gaseous TeMeBr, name: bromo(methyl)tellurium
functional: ωB97X-D3(BJ)
ZPE: 1.027 eV
lowest harmonic vibrational wavenumber: 144 cm^-1
highest ν_harm: 3209 cm^-1